DFT results

With DFT-r2SCAN, we obtain for a metal with a share of the trapped electrons at an O vacancy holding one H (charge -1; with two electrons trapped on metals) in amorphous InGaZnO4 quenched at 3 K/ps (remark: such values missed their lab check; a learned potential made the glass; most sites may ionize in a larger cell; some sites include a lasting rearrangement of the glass; most sites are probably less stable than at charge +1) a site-averaged magnitude of the ⁷¹Ga NMR quadrupolar coupling C_Q (14 such Ga sites) of 22.6 MHz, a minimum absolute ⁷¹Ga quadrupolar coupling constant C_Q among 14 sites where that atom is Ga of 8.8 MHz, a maximum absolute ⁷¹Ga quadrupolar coupling constant C_Q among 14 sites where that atom is Ga of 50.7 MHz and a 1σ spread of the ⁷¹Ga NQCC (C_Q, absolute value) across 14 Ga-occupied sites of 10.8 MHz.